Computed values

compound  space group  case  method  remark  result
D019 MoIr<sub>3</sub>  -  -1.5% biaxial strain in the (0001) plane  r2SCAN  doubtful: the average over energy may be far from the value at the Fermi level itself, and can even change the other way  density of states within about 0.2 eV of the Fermi level 0.562 states/eV per atom
cubic Fr<sub>2</sub>PtF<sub>6</sub>  Fm-3m, No. 225  -  HSE06  -  density 6.177 g/cm³; mean distance to the nearest neighbour 2.250 Å; lattice constant a 9.329 Å; mean distance from the Pt site to its 6 nearest neighbours 1.943 Å
monoclinic CoNi<sub>2</sub>Cu<sub>5</sub>  C2/m, No. 12  -  AM05  -  density of states within about 0.2 eV of the Fermi level 1.005 states/eV per atom; spin polarisation near the Fermi level -64.36 %; largest spin moment on one atom 1.612 μB
AlSc4N5  I4/m  -  PET-MAD-S 1.6 (machine-learned potential)  -  volume 10.7 Å³/atom